In₄BN₄As in R3m, no. 160, 1 GPa by r2SCAN -> a 3.273 angstrom, unit cell dimension c 51.08 angstrom, mass per unit volume 6.317 g/cm³, average nearest-neighbor distance 2.013 angstrom, mean distance between the In site and its first-shell neighbors 2.111 angstrom
InGa4P2As3 in Imm2 by HSE06 -> a 4.003 angstrom, length of lattice vector b 4.012 angstrom, unit cell dimension c 28.46 angstrom, mass per unit volume 4.944 g/cm³, average nearest-neighbor distance 2.438 angstrom, d_min(Ga–first shell) 2.393 angstrom
cubic magnesium silicide by r2SCAN -> a 6.328 angstrom, mass per unit volume 2.010 g/cm³, average nearest-neighbor distance 2.740 angstrom, d_min(Si–first shell) 2.740 angstrom, maximum first-shell Si–neighbour separation r_max 2.740 angstrom; vs experiment: a = 6.391 Å (anti-fluorite), density 1.99 g/cm³ (cubic, 298 K)
Al₂Cu₁₂MgLi in Imm2, no. 44, biaxial ε_∥ = +1.6%, (010) plane by r2SCAN -> a 5.249 angstrom, length of lattice vector b 8.379 angstrom, unit cell dimension c 9.055 angstrom, mass per unit volume 7.070 g/cm³, average nearest-neighbor distance 2.555 angstrom, d_min(Li–first shell) 2.584 angstrom